gaseous CFBr2I⁻, doublet, anion of: dibromofluoroiodomethane; ωB97X-D3(BJ); fluorine–carbon–iodine angle 106 deg